| crystal | symmetry | case | method | remark | result |
|---|---|---|---|---|---|
| gas-phase dissociative electron attachment e⁻ + PdMe → Pd⁻ + CH3 | - | - | r2SCAN-D4//ωB97X-D3(BJ) | not checked against measurements | thermochemical onset at 0 K 1.32 eV |
| amorphous TiO₂ surface with an OH density of 4.1 nm⁻² | - | reaction O-[C5H13O2Si]* + HfCl4 → O-HfCl3* + [C5H13O2Si]Cl* at a full inhibitor layer of trimethoxy(propyl)silane (bound by Si(nPr)(OMe)3 + H* → SiC5H13O2* + CH4O; 2.0 per nm²), less one molecule per cell,, cell footprint 1.46 nm², gas pressure set to 10 Pa | transition-state theory on optB88-vdW//r2SCAN+rVV10 | not checked against measurements; one patch of a glass that a learned potential made; with estimated vibrations | base-10 logarithm of the unimolecular rate constant from the adsorbed state in s⁻¹ at 250 °C -0.4 |
| clean (100) surface of TiN | - | surface Ti atom (bonded to 5 N and H, and to C of the adsorbate; 0.1 Å below the adsorbate-free surface's top heavy atom) beside intact adsorbed (benzene)(1,3-cyclohexadiene)ruthenium, surface coverage 0.86 nm⁻² | r2SCAN+rVV10 | partly dissociated, with a bond stretched by over 18% | min. Ti-N bond distance 2.04 Å; length of the longest titanium–nitrogen bond 2.15 Å; Ti–H bond length 2.19 Å; substrate–adsorbate bond distance d(Ti–C) 2.63 Å |
| SiO2 on Si(111) | - | O vacancy (charge 0; 2.2 Å into the amorphous SiO2 from the interface; nearest its centre are Si at 1.3 Å, Si at 1.4 Å and O at 2.2 Å) in a stack | PBEsol on HSE06 geometries | atoms' shifts narrowly missed their lab check; one small model of the interface | defect-induced initial-state Si 2p binding-energy shift averaged over 2 atoms 3.5 Å from the defect center 0.02 eV; defect-induced Si 2p BE shift in the initial-state approximation (one atom, 3.8 Å from the defect center) -0.15 eV; defect-induced O 1s BE shift in the initial-state approximation (one atom, 3.9 Å from the defect center) 0.03 eV |
| C | Fd-3m | interstitial Ti | G0W0@r2SCAN + r2SCAN relaxation energies | a lower state may be missing; not converged with the cell's size; less sure for a partly filled d or f shell; an unsure finite-size correction; the host's gap may be too narrow; not checked against measurements | double donor level (2+/+) above Ev 0.77 eV |
| clean (110) surface of NiAl | - | C atom (bonded to 2 O and C) of intact adsorbed EtCOOH, surface coverage 1.08 nm⁻² | RPBE ΔSCF on r2SCAN+rVV10 geometries | its lab check passed, but had no case like this | carbon 1s electron binding energy below the Fermi level after calibration against a single experimental peak 287.53 eV |
| Al₀.₂₅Ga₀.₇₅As/GaAs(001) with the Al₀.₂₅Ga₀.₇₅As coherently strained to the substrate | - | Ga atom (bonded to 4 As at 2.46 Å; 6.4 Å into the Al0.25Ga0.75As from the interface) in a stack | HSE06 | one small model of the interface; the alloy is an ordered stand-in | IAO-derived net atomic charge q(Ga) in the ground state 0.09 e |
| SiCl₃I/MoSi₂(101̄1) (hexagonal phase, Si termination) | - | - | detailed balance with unit sticking on rev-vdW-DF2 | this method missed its lab check on binding energies | desorption rate constant at 200 °C, log10(k/s⁻¹) 11.6; desorption rate constant at 300 °C, log10(k/s⁻¹) 12.4; desorption rate constant at 400 °C, log10(k/s⁻¹) 12.9 |
| the gas-phase reaction PtCl2(PMe3)2 → PtCl(PMe3)2 + Cl | - | - | a collision-limit estimate on CCSD(T)//PBE0-D3(BJ) | not checked against measurements | upper-bound log10 k(p→∞) at 200 °C, with k in s⁻¹ -24.4; upper-bound log10 k(p→∞) at 300 °C, with k in s⁻¹ -17.0; upper-bound log10 k(p→∞) at 400 °C, with k in s⁻¹ -11.9 |
| amorphous InGaZnO₄ generated with a cooling rate of 3 K/ps | - | O atom (bonded to 1 In and 2 Ga; 3.63 Å from the defect) at an O vacancy holding one H (charge -1; as H on metal; the missing O was bonded to 2 Ga and 1 Zn; nearest metals Zn at 1.4 Å, Ga at 1.4 Å, Ga at 2.0 Å, Zn at 3.4 Å and Zn at 3.7 Å) | HSE06 on r2SCAN geometries | such values missed their lab check; a learned potential made the glass; it may ionize in a larger cell; metals trap two of the electrons, and in HSE06 such forms are almost never as stable as charge +1 | ¹⁷O QCC (C_Q) 5.44 MHz |
| aqueous conversion of [Ti(SO4)2(H2O)4] (pentagonal bipyramidal, singlet, ligand bound by 3 sulfuryl O) to [Ti(HSO4)2(OH)2(H2O)2] (octahedral, singlet, ligand bound by 2 sulfuryl O, protonated at sulfuryl O ×2) | - | balanced by liquid water; ligand, in any protonation state: sulfate | r2SCAN-D4/SMD//B3LYP-D4 with no outer waters | not checked against measurements | ΔG° at 25 °C 9.3 kJ/mol |
| gaseous TiBr3 | - | name: titanium tribromide | binary-encounter-Bethe (BEB) theory on Hartree-Fock orbitals with an ωB97M-V threshold | not checked against measurements; its ionization threshold is unsure; Hartree-Fock's electronic state may differ from DFT's | σ_max (total electron-impact ionization) 14.5 Å²; electron energy at which the ionization cross section peaks 64 eV |